First-principles data

MACE-MPA-0 (machine-learned potential) predicts that BaMgAsCl in P4/nmm, no. 129 has an elastic stiffness constant C44 of 5.98 GPa.